Calculated properties

Crystal; Symmetry; Case; Functional; Remark; Result
C2 N3 Nb3 Ta2; P3m1; V_{Nb}[0] (site 2 of 3), 40-atom cell; hybrid DFT (HSE06); -; density of states within about 0.4 eV of the Fermi energy 0.310 states/eV per atom
Nb2 S5 Te3 W2; Cm; P_{S} (site 2 of 5), 1 in 10; rVV10; doubtful: the cells may differ in a second way, such as a distortion that only some of them made, so their differences needn't come from the stated change; density of states within about 0.4 eV of the Fermi energy 0.537 states/eV per atom
In2 La1 Y1 Zn2; P-3m1; -; DFT (PBEsol); without LO-TO splitting; top zone-centre optical mode 191 cm-1
In5 Pt1; C2/m; Tl_{In} (site 3 of 4), 1 in 20; DFT (r2SCAN); doubtful; density of states within about 0.4 eV of the Fermi energy 0.234 states/eV per atom
CaTi4O8; R-3m; -; hybrid DFT (HSE06); -; density of states within about 0.4 eV of the Fermi energy 0.276 states/eV per atom
O8 Sc2 V3; C2/m; Cl_{O} (next to 1 Sc and 2 V), 1 in 16; TM; -; "density of states within about 0.4 eV of the Fermi energy 0.308 states/eV per atom; spin polarization near E_F 91.03 %; net spin magnetisation per cell 11 μ_B; largest atomic spin magnetic moment 1.734 μ_B"
C2 In1 Sb1 V4; P-6m2; -; PBEsol+DMFT; -; "largest long-lived d-shell local moment in the paramagnetic state 0.245 μ_B; largest instantaneous d-electron local moment 1.820 μ_B"
LiGaMn2O6; R3; neutral O vacancy (site 1 of 2), 40-atom cell, from the pure elements; DFT (PBEsol); -; formation energy 3.87 eV
KCuH2; C2/m; (110) surface, 16.6 Å film; DFT (r2SCAN); -; surface energy γ 0.43 J/m^2
Ca3Ag2Zn; P4/mmm; -; DFT (r2SCAN); -; enthalpy of formation -0.26 eV/atom
Ca3 Zn1; Cmcm; B_{i}[0], 24-atom cell, Ca-rich; hybrid DFT (HSE06); doubtful: it includes the strain energy of another functional's geometry; formation energy 1.15 eV
Al3 Pt1 Rh1 Ru1(010) surface; Amm2; 6.2 Å film; DFT (r2SCAN); -; "mean distance to the closest neighbouring atom 2.561 angstrom; separation of the film's two opposite outermost atomic planes 4.337 angstrom; minimum nearest-neighbour distance 2.528 angstrom"